Simulation summary

crystal & case & theory & remark & top optical phonon [cm-1] \\
\hline
α-elemental boron & pressurized to 5 GPa & PET-OMAD-S (machine-learned potential) & without LO-TO splitting & 1173 \\